{"compound": "stishovite (silicon dioxide)", "space_group": "P42/mnm", "system": "(1 0 1) face, d_slab = 6.8 Å", "method": "PBEsol", "avg. NN distance r_NN [Å]": 1.665, "film thickness measured between the outermost atomic centers [Å]": 6.284, "minimum interatomic distance [Å]": 1.627}